Q: What does HISS give for hexagonal Fr6O2IBr [P-6m2, #187] (remark: doubtful: it includes the strain energy of another functional's geometry)?
A: The energy of mixing from Fr3OI and Fr3OBr in the P63/mmc structure is 2.024 meV/atom.